DFT results

According to GGA-PBE, Ge2Ga2Te5 (space group Cm, #8) has a formation energy from the elements of -0.10 eV per atom.
At the MACE-MPA-0 (machine-learned potential) level, AgNbO3 (silver niobium oxide) (space group R3c, #161) shows a relative total energy (Pm-3m phase taken as zero) of -35.33 meV atom⁻¹.
According to PBE+D3(BJ), WSSe (space group R3m, #160) (+1.5% (0001) biaxial strain, out-of-plane dimension fixed) has a lowest zone-center optical phonon frequency (negative if imaginary) of 198.9 1/cm.
According to MACE-MPA-0 (machine-learned potential), AlScN2 (space group P3m1) has a formation energy from the elements of -1.54 eV per atom.
According to HSE06@PBE, an isolated sheet of Hf4Se3S5 (biaxially strained in plane by +2.4%) has a calculated Eg^dir of 1.856 eV.
According to LDA, SrTi3O6 (strontium titanium oxide) (space group P4/mmm, #123) has a DOS near EF (about ±0.2 eV) of 0.563 states/eV per atom, a spin polarisation in the vicinity of the Fermi level of 74.69 % and a largest single-site spin moment (m_max) of 1.019 Bohr magnetons.
According to HSE, HfTiO4 (space group I-4m2) has a calculated VBM–CBM gap of 3.79 eV. Experimentally, HfTiO4 (orthorhombic, Pbcn) has an optical gap of 3.42 eV (film, annealed, indirect allowed transition, XPS Hf:Ti 0.38:0.62, optical absorption).
According to r²SCAN, the Ce-Zn compound Ce2Zn17 (space group R-3m, #166) has a largest single-site spin moment (m_max) of 0.842 Bohr magnetons.